## Fe5Rh6Ge (space group P2/m)
r2SCAN results
E$_{form}$: -0.29 eV/atom

## LaCoNiP$_{2}$ (space group I$\bar{4}$m2)
r2SCAN results
electric field gradient V$_{zz}$ at P: 1.51 ×10²¹ V/m²
η$_{Q}$(P): 0.17

## Cs2RbTl2Br7 (space group I4/mmm)
r2SCAN+rVV10 results
E$_{form}$: -1.36 eV/atom

## Nb$_{2}$WSi$_{6}$ (space group C222)
r2SCAN results
DOS(E$_{F}$) (with SOC): 0.28 per eV per atom
atomisation energy per atom including spin-orbit effects: 5.79 eV/atom